According to transition-state theory with Eckart tunneling on PBE0-D3(BJ)//ωB97X-D3(BJ), the gas-phase oxidative addition of SiH₄ to PtCl₂(CO)₂ to form PtH(SiH₃)Cl₂(CO)₂ (remark: the same calculation in ωB97M-V missed its lab check on rates; may be far slower at low pressure) has a log10 of the bimolecular rate constant in cm³/(molecule·s) at 100 °C (high-pressure limit) of -24.9, a log10 of the bimolecular rate constant in cm³/(molecule·s) at 200 °C (high-pressure limit) of -22.2, a log10 of the bimolecular rate constant in cm³/(molecule·s) at 300 °C (high-pressure limit) of -20.5 and a log10 of the bimolecular rate constant in cm³/(molecule·s) at 400 °C (high-pressure limit) of -19.3.

According to transition-state theory on rev-vdW-DF2//r2SCAN+rVV10, the etch step (*O)2SiF2 + PF5(g) → (*O)SiF3 + *OPF4 (PF5 breaking the Si-O back bond) on α-quartz SiO₂(0001) with a silanol number of 9.7 OH/nm² (all geminal) (1.44 nm² cell) (remark: r2SCAN+rVV10 missed its lab check on barriers) has a log₁₀ of the barrier-crossing rate (s⁻¹ per free site) from the gas phase at 25 °C and 1 Torr of -46.8, a log₁₀ of the barrier-crossing rate (s⁻¹ per free site) from the gas phase at 250 °C and 1 Torr of -27.1, a log₁₀ of the barrier-crossing rate (s⁻¹ per free site) from the gas phase at 600 °C and 1 Torr of -16.4, a log10 k (k in s⁻¹, reaction from the adsorbed state, 25 °C) of -41.2, a log10 k (k in s⁻¹, reaction from the adsorbed state, 250 °C) of -19.3 and a log10 k (k in s⁻¹, reaction from the adsorbed state, 600 °C) of -7.7.

According to r2SCAN on HSE06 geometries, S on O's site in InGaZnO4 (space group P2/m) (Ga and Zn ordered in rows, charge +3, spin 1/2, on the O site with 3 In and 1 Zn at a mean 2.12 Å, about C1 symmetry, nucleus: Zn with 3 O at 1.85 to 1.99 Å and 1 S at 2.37 Å, 2.37 Å from the atom with the most spin) (remark: this charge is never the stable one; the sign means little, as η is near 1) has an eQV_zz/h (⁶⁷Zn) of 39.8 MHz.

At the PBEsol ΔSCF on r2SCAN geometries level, interstitial F next to interstitial H in monoclinic ZrO2 (space group P21/c) (charge 0, atom: O with 1 H at 0.97 Å, 3 Zr at 2.21 to 2.37 Å, 1 F at 2.27 Å and 2 O at 2.51 to 2.69 Å, 1.0 Å from the defect) (remark: such values missed their lab check) shows an oxygen 1s core-electron binding energy minus its value at the same site in the defect-free lattice of 1.71 eV and an O 1s core-level binding energy shift relative to the average over O sites in the perfect crystal of 1.49 eV.

At the optB88-vdW//rev-vdW-DF2 level, the reaction CO* → C* + O* on Si-terminated tetragonal MoSi2(112) (remark: the same calculation in rev-vdW-DF2 missed its lab check; the surface itself rearranges) shows an activation barrier relative to the adsorbed reactant of 0.74 eV and an E_TS relative to the gas-phase reactant of 0.01 eV.

According to DD-r2SCAN, interstitial H in zinc-blende AlAs (space group F-43m) (in its lowest form at each charge) (remark: not checked against measurements) has a charge-state -1 relaxation volume, Fermi level pinned to the valence band edge of 0.6 Å3, an Ω_rel for q = -1 with E_F at the conduction-band minimum of 3.6 Å3, a minimum dE_f/dε over defect orientations for biaxial tensile strain in the (001) plane, q = -1, E_F at the VBM of -11 meV/%, a (dE_f/dε_∥)_max over orientations, (001) biaxial strain, tension positive, q = -1, E_F = E_VBM of 12 meV/%, a strain derivative of the defect formation energy for uniaxial stress along [110] (tensile strain positive), charge state -1, E_F at the VBM, minimum over defect orientations of -16 meV/% and a strain coefficient of the formation energy (tension positive) for uniaxial loading along [110] with free lateral relaxation, most positive over orientations, charge -1, Fermi level at E_V of 27 meV/%.

According to B2GP-PLYP-D3(BJ)//ωB97X-D3(BJ), the gas-phase dissociative ionization e⁻ + BMe(NH3) → B(NH3)⁺ + CH3 + 2 e⁻ (remark: not checked against measurements) has a thermodynamic threshold energy at 0 K of 9.56 eV.

At the harmonic transition-state theory on r2SCAN+rVV10//rev-vdW-DF2 level, decomposition of adsorbed CH₃N(CH₃)CH₂CN(CH₃)CH₃ to adsorbed CH₃N(CH₃)CH₂C and adsorbed N(CH₃)₂ on Al/Ni-terminated NiAl(110) (remark: the same calculation in rev-vdW-DF2 missed its lab check on barriers) shows a log10 of the forward rate coefficient in s⁻¹ at 200 °C of 7.8, a log10 of the forward rate coefficient in s⁻¹ at 300 °C of 8.9, a log10 of the forward rate coefficient in s⁻¹ at 400 °C of 9.6 and a log10 of the reverse rate constant in s⁻¹ at 300 °C, per site at unit coverages of 5.3.

At the ωB97M-V//ωB97X-D3(BJ) level, gaseous Ge(CH2SiMe3)Cl3 (name: trichloro(trimethylsilylmethyl)germane) (remark: not checked against measurements) shows a vertical IE of 10.54 eV, an IP_ad of 9.56 eV, an adiabatic electron affinity of 1.30 eV and an anion vertical detachment energy of 3.21 eV.

According to RPBE//rev-vdW-DF2, HCl* + O* → OH* + Cl* on the silicon-terminated (112) surface of tetragonal WSi₂ (remark: the surface itself rearranges; a lower minimum lies just before the saddle) has a reaction barrier referenced to the separately adsorbed reactants of 0.11 eV.

At the r2SCAN+rVV10 level, the reaction [C4H9S]* + SiH3(NiPr2) → NiPr2* + [C4H9S]SiH3 (SiH3(NiPr2) = (diisopropylamino)silane) at a full inhibitor layer of butanethiol (bound by BuSH → C4H9S* + ½ H2; 6.1 per nm²), less one molecule per cell, on bare Cu(111) (1.48 nm² cell) (remark: not checked against measurements; a surface atom is drawn up, over an unknown barrier; from a constrained structure, not a true saddle) shows a ΔE‡ relative to the separated reactants of 2.86 eV and an energy barrier with respect to the adsorbed state of 3.40 eV.

At the ωB97M-V/SMD//B3LYP-D4 level, the breaking of the Ge-O bond in a cluster model of GeO₂, GeCl₂(OH)-OGeH₃, on reaction with HF in the aqueous phase (3 further explicit waters, etchant at 1 mol/L, associative path) (remark: this method missed its lab check) shows a ΔG(separated reactants → reactant complex) at 25 °C of 20.2 kJ/mol, a Gibbs activation energy ΔG‡ of TS1 measured from the separate reactants (2 H transfers with formation of the Ge-F bond, 25 °C) of 31.8 kJ/mol, a free energy of intermediate 1 (adduct) at 25 °C with respect to the separated reactants of 17.0 kJ/mol, a ΔG of TS2 vs. separated reactants (H transfer, 25 °C) of 18.2 kJ/mol, a ΔG of the second intermediate vs. separated reactants (adduct, 25 °C) of 17.9 kJ/mol and a ΔG_PC relative to isolated reactants (T = 25 °C) of 18.5 kJ/mol.

According to ωB97M-V//ωB97X-D3(BJ), e + NiCl₂(AsH₃) → NiCl(AsH₃)⁻ + Cl (gas-phase dissociative attachment, rearranged anion) (remark: not checked against measurements) has a thermodynamic threshold energy at 0 K of 1.33 eV.

According to r²SCAN, Si-site Sc in 4H-SiC (on the quasi-cubic site of Si, net spin 1 μB at charge 0 and 0 μB at charge -1) (remark: such values missed their lab check) has a photoluminescence linewidth at 0 K for recombination of a conduction-band electron with the defect in charge state 0 of 0.36 eV.

At the r2SCAN+rVV10 level, a C atom (in CH3Cl2Si; bonded to 3 H and Si) of reacted SiMeCl3 (split into CH3Cl2Si (on Rh) and Cl (on Rh)) on bare Rh(111) (coverage 1.01 per nm²) (remark: other products may be lower) shows a C–H bond length of 1.09 Å, a C–Si bond length of 1.86 Å and a z coordinate relative to the highest non-hydrogen atom of the slab without adsorbate of 3.7 Å.

At the HSE06 on r2SCAN geometries level, an O atom (bonded to 3 Ga; 2.71 Å from the defect) at an O vacancy holding one H (charge -1; as H on metal; the missing O was bonded to 2 Ga and 1 Zn; nearest metals Zn at 1.6 Å, Ga at 1.8 Å, Zn at 3.0 Å, Ga at 3.2 Å and Zn at 3.3 Å) in amorphous Ga-Zn oxide (Ga:Zn = 1:2) (remark: such values missed their lab check; a learned potential made the glass; metals trap two of the electrons, and in HSE06 such forms are almost never as stable as charge +1) shows a ¹⁷O quadrupolar coupling constant C_Q of 5.21 MHz.